Computed values

Q: What does r2SCAN meta-GGA give for the Zn₂Fe(001) surface (I4₁/amd) (21.8 Å thick film)?
A: The magnetization M is 0.87 μB per atom.